Calculations on O bound to a monovacancy in Re (rhenium) [P63/mmc] (O coordination: 3 Re, incl. E_f(vacancy), O source: O2 gas) with DFT (r2SCAN) (remark: not checked against measurements) yield an E_sol (no ZPE) of 1.11 eV and a dissolution energy including zero-point vibrational energy of 1.15 eV.

Calculations on an extra Ni atom in organosilicate glass (SiCOH) with one methyl group to each Si (charge state q = +2, electron chemical potential at midgap, average over the cells' most stable sites) with r2SCAN+rVV10 on r2SCAN geometries (remark: not checked against measurements; the glass is a bond-switching model) yield a dissolution energy relative to bulk Ni of 4.85 eV and a solution energy (atomic Ni reference) of 0.00 eV.

Calculations on the point defect Mn(Ni) in Ni3Si (trinickel silicide) [Pm-3m] with PBEsol on r2SCAN geometries (remark: not checked against measurements) yield a dissolution energy of Mn with elemental bulk Mn and Ni as reference states of 0.57 eV.

With DFT (r2SCAN), we obtain for the point defect Rh(Ni) in Ni2Al3 [P-3m1] (chemical-potential range limited by precipitation of the pure elements or by vacancies forming spontaneously, without other compounds as competing phases) (remark: not checked against measurements) a solution energy of Rh under Ni-rich conditions, relative to bulk Rh of -0.56 eV and a solution energy of Rh under Al-rich conditions, relative to bulk Rh of -2.15 eV.

Calculations on the point defect K(Al) in NbAl3 (niobium trialuminide) [I4/mmm] (most stable of the symmetry-inequivalent sites) with RPBE on r2SCAN geometries (remark: not checked against measurements) yield a dissolution energy of K with elemental bulk K and Al as reference states of 5.47 eV.

With RPBE on r2SCAN geometries, we obtain for the point defect K(Ta) in Ta2N (tantalum heminitride) [P-31m] (remark: not checked against measurements) a dissolution energy of K with elemental bulk K and Ta as reference states of 5.44 eV.

With PBEsol on rescaled r2SCAN geometries, we obtain for the point defect He(i) in Ta (tantalum metal) [P42/mnm] (most stable position, referenced to gas-phase He) (remark: not checked against measurements) an E_sol (no ZPE) of 3.01 eV and a dissolution energy with r2SCAN zero-point correction of 3.08 eV.

Calculations on an extra Ag atom in organosilicate glass (SiCOH) with CH2 as a quarter of its bridges (charge 0, mean over cells' lowest sites) with DFT (r2SCAN) (remark: not checked against measurements; the glass is a bond-switching model) yield a dissolution energy relative to bulk Ag of 2.57 eV and a solution energy (atomic Ag reference) of -0.30 eV.